gamma-CuI (space group F-43m), (331) surface by DFT-r2SCAN => surface formation energy 0.2 J/m²